With r²SCAN+rVV10, we obtain for a random alloy of Ge0.756Cd0.244Te in R3m an average germanium–tellurium nearest-neighbour (NN) separation of 3.01 angstrom and an average cadmium–tellurium nearest-neighbour (NN) separation of 3.04 angstrom. With r²SCAN+rVV10, we obtain for a random alloy of Cu0.125Ag0.875AlTe2 in I-42d an average copper–tellurium nearest-neighbour (NN) separation of 2.60 angstrom and an average silver–tellurium nearest-neighbour (NN) separation of 2.77 angstrom. Calculations on a random mixed crystal of CdS₀.₂₅₇Se₀.₇₄₃ in #216 with r²SCAN+rVV10 yield an average cadmium–selenium nearest-neighbour (NN) separation of 2.64 angstrom and an average cadmium–sulfur nearest-neighbour (NN) separation of 2.54 angstrom. Calculations on a random alloy of Sn0.881Hf0.119O2 in P42/mnm with r²SCAN yield an average tin–oxygen nearest-neighbour (NN) separation of 2.07 angstrom and an average hafnium–oxygen nearest-neighbour (NN) separation of 2.08 angstrom. Calculations on a random mixed crystal of Zr₀.₂₅₆Ti₀.₇₄₄S₂ in #164 with r²SCAN+rVV10 yield an average titanium–sulfur nearest-neighbour (NN) separation of 2.43 angstrom and an average zirconium–sulfur nearest-neighbour (NN) separation of 2.54 angstrom. Calculations on a random mixed crystal of Rh₁.₅Fe₀.₅O₃ in #167 with r²SCAN+U yield an average iron–oxygen nearest-neighbour (NN) separation of 2.04 angstrom and an average rhodium–oxygen nearest-neighbour (NN) separation of 2.05 angstrom. With r²SCAN, we obtain for a random alloy of Al3.75Ni0.25C3 in R-3m an average aluminum–carbon nearest-neighbour (NN) separation of 2.05 angstrom and an average nickel–carbon nearest-neighbour (NN) separation of 2.08 angstrom. Calculations on a random mixed crystal of BaGe₀.₁₂₅Si₀.₈₇₅O₃ in #19 with r²SCAN yield an average silicon–oxygen nearest-neighbour (NN) separation of 1.63 angstrom and an average germanium–oxygen nearest-neighbour (NN) separation of 1.76 angstrom. With r²SCAN+U, we obtain for a random alloy of Ni0.75Co0.25TiO3 in R-3 an average nickel–oxygen nearest-neighbour (NN) separation of 2.08 angstrom and an average cobalt–oxygen nearest-neighbour (NN) separation of 2.11 angstrom. Calculations on a random alloy of Al0.969B0.031P in F-43m with r²SCAN yield an average aluminum–phosphorus nearest-neighbour (NN) separation of 2.37 angstrom and an average boron–phosphorus nearest-neighbour (NN) separation of 2.07 angstrom. Calculations on a random mixed crystal of La₂MgRh₀.₂₅Ti₀.₇₅O₆ in #14 with r²SCAN yield an average rhodium–oxygen nearest-neighbour (NN) separation of 2.00 angstrom and an average titanium–oxygen nearest-neighbour (NN) separation of 1.96 angstrom. With r²SCAN, we obtain for a random mixed crystal of GdSc₀.₆₂₅Al₀.₃₇₅O₃ in #62 an average aluminum–oxygen nearest-neighbour (NN) separation of 1.95 angstrom and an average scandium–oxygen nearest-neighbour (NN) separation of 2.08 angstrom.